Simulation summary

formula & case & functional & remark & E(TS) − E(adsorbed reactants) [eV] & barrier height measured from the separated reactants [eV] & E(TS) − E(adsorbed products) [eV] & overall kinetic barrier (largest E$_{later}$ − E$_{earlier}$ over all pairs of states, counting desorption) [eV] \\
\hline
α-cristobalite SiO$_{2}$(101) at a hydroxyl coverage of 4.9 nm⁻² (one OH per silanol Si) & reaction O-H* + SiMe2Cl2 → O-SiMe2Cl* + HCl (first ligand exchange), calculated in a cell of 1.63 square nanometers & rev-vdW-DF2//r2SCAN+rVV10 & r2SCAN+rVV10 missed its lab check on barriers & 0.87 & 0.38 & 0.89 & 0.87 \\